Simulation summary

r2SCAN+U run on β′-MoO3 [P21/c], (10-1) surface (remark: perhaps lowered by a distortion) finished: surface energy = 0.50 J m-2
r2SCAN meta-GGA run on Ti6ON2 [P42/mnm], (113) surface finished: surface energy = 2.27 J m-2
r2SCAN meta-GGA run on AlHf2Si(1 0 0) surface [Amm2] finished: surface energy = 2.03 J m-2
r2SCAN meta-GGA run on Pr2CuSi2 [C2/m], (001) surface finished: surface energy = 1.07 J m-2
r2SCAN+rVV10 run on ordered In0.75Al0.25Sb(1 0 0) surface [P-43m] finished: surface energy = 0.71 J m-2
r2SCAN+rVV10 run on Ag2SiS3(1 0 0) surface [Cc] (remark: perhaps lowered by a distortion) finished: surface energy = 0.57 J m-2
r2SCAN meta-GGA run on AlMnCo2(1 1 0) surface [Fm-3m] finished: surface energy = 2.36 J m-2
r2SCAN meta-GGA run on Ag2Mg4La(0 0 1) surface [P4_2/mnm] finished: surface energy = 0.97 J m-2